DFT results

Task: estimate the HSE06 result for monoclinic SrTaF7 (P21/m, no. 11).
Answer: ΔE_f -3.68 eV atom⁻¹

Q: What does HSE06 give for CuAu5Sn4 (I4) (remark: doubtful: it includes the strain energy of another functional's geometry)?
A: The ΔE_f is -0.06 eV atom⁻¹.